First-principles data

wurtzite CuI (P63mc)
functional: r2SCAN + SOC
undoped conductivity over relaxation time (900 K): 0.00018 ×10¹⁸ per Ω m s